Computed values

V_Ga–O_N at the 180° (10-10) DW in w-GaN, IDB* (zigzag) domain wall, defect charge -2, positions (0.333, 0.667, 0) and (0.333, 0.667, -0.5) in units of the non-polar parent lattice vectors, 99 Å² of wall per defect | r2SCAN+rVV10 (remark: not checked against measurements; the defect partly reverses its neighbours; uncorrected for its images' field, which can attract the wall) | trapping energy of the defect at the domain wall, positive if attractive 0.175 eV | absolute domain-to-domain energy difference of the defect 1.026 eV
Li_Zn at the 180° (11-20) domain wall in wurtzite ZnO, armchair inversion domain boundary, charge state -1, one defect per 116 Å² of wall area | r2SCAN on r2SCAN+rVV10 geometries (remark: not checked against measurements; uncorrected for its images' field, which can attract the wall) | trapping energy of the defect at the domain wall, positive if attractive 0.022 eV | absolute domain-to-domain energy difference of the defect 0.000 eV
Al substituting for Hf paired with an O vacancy at the 180° domain wall on (010) in polar orthorhombic (Pca2₁) HfO2, with tetragonal displacements inverted across the wall and no slip of the polar layers, giving local Pbca order, defect associate of charge +1 occupying (0, 0, 0) and (0.25, -0.25, 0.25) in reduced coordinates of the nonpolar parent, 3-fold coordinated oxygen site, 53 Å² of wall per associate | PBEsol on r2SCAN+rVV10 geometries (remark: not checked against measurements; uncorrected for its images' field, which can attract the wall) | trapping energy of the defect at the domain wall, positive if attractive -0.003 eV | absolute domain-to-domain energy difference of the defect 0.001 eV
Be_Al at the 180° (10-10) domain wall in wurtzite AlN, IDB* boundary (zigzag), defect carrying charge -1, sheet density of one defect per 185 Å² | PBEsol on r2SCAN+rVV10 geometries (remark: not checked against measurements; uncorrected for its images' field, which can attract the wall) | trapping energy of the defect at the domain wall, positive if attractive 0.145 eV | absolute domain-to-domain energy difference of the defect 0.000 eV
Na in place of Pb at the head-to-tail 90° domain wall on (101) in tetragonal PbTiO3, charge -1, defect at (0, 0, 0) of the non-polar parent's cell, one defect per 89 Å² of wall | PBEsol on r2SCAN+rVV10 geometries (remark: not checked against measurements; the periodic cell distorts the wall's potential step; uncorrected for its images' field, which can attract the wall) | trapping energy of the defect at the domain wall, positive if attractive 0.035 eV | absolute domain-to-domain energy difference of the defect 0.000 eV
Ca dopant on the Ba sublattice at the (100)-plane 180° domain wall in tetragonal BaTiO3, a, b lattice-matched to SrTiO3, defect charge 0 e, position (0, 0, 0) in fractions of the non-polar parent unit cell, 1 defect/65 Å² of domain wall | LDA on r2SCAN+rVV10 geometries (remark: not checked against measurements; the defect partly reverses its neighbours) | trapping energy of the defect at the domain wall, positive if attractive 0.000 eV | absolute domain-to-domain energy difference of the defect 0.000 eV
Zr in place of Hf at the 180° domain wall on (010) in polar orthorhombic (Pca21) Hf0.5Zr0.5O2, with the tetragonal pattern kept and the polar layers in register, cations ordered in planes that alternate along c, at +1% biaxial strain across the polar axis, charge 0, defect at (0, 0, 0) of the non-polar parent's cell, one defect per 53 Å² of wall | r2SCAN on r2SCAN+rVV10 geometries (remark: not checked against measurements) | trapping energy of the defect at the domain wall, positive if attractive 0.018 eV | absolute domain-to-domain energy difference of the defect 0.001 eV
a vacancy of O at the 180° domain wall on (100) in tetragonal BaTiO3, with a and b clamped to SrTiO3, charge +2, defect at (0.5, 0.5, 0) of the non-polar parent's cell, one defect per 65 Å² of wall | HSE06 on r2SCAN+rVV10 geometries (remark: not checked against measurements; the defect partly reverses its neighbours; uncorrected for its images' field, which can attract the wall) | trapping energy of the defect at the domain wall, positive if attractive 0.035 eV | absolute domain-to-domain energy difference of the defect 0.001 eV